Calculated properties

According to DFT-LDA, AlSiGeTaO$_8$ (I$\bar{4}$m2) (+1% biaxial strain in the (001) plane, other dimensions held) has a calculated E$_{gap}$ of 3.7 eV. According to PET-MAD-S 1.6+D3(BJ) (machine-learned potential), Be$_3$CS (P3m1) (-2.4% biaxial strain in the (0001) plane) (remark: doubtful: it relaxed to a cell whose proportions differ from the given one's by over 8%) has a volume per atom of 11 A^3/atom. According to DFT-LDA, Pb$_2$Si$_6$C$_7$Ge (P3m1) (-3.6% biaxial strain in the (0001) plane, other dimensions held) has a DOS within ~0.4 eV of E$_F$ of 0.141 states/eV per atom, an elastic strain energy of 41.74 meV/atom and a mean in-plane stress (negative in compression) of -13.73 GPa. According to PET-OMAD-S (machine-learned potential), Nb2SiC (P4/mmm) has a C$_{44}$ of 51.91 GPa, a ν$_{VRH}$ of 0.311, a longitudinal acoustic velocity (polycrystalline average) of 6.936 km/s, a polycrystalline transverse sound velocity of 3.635 km/s and a Θ$_D$ (elastic) of 504.1 K.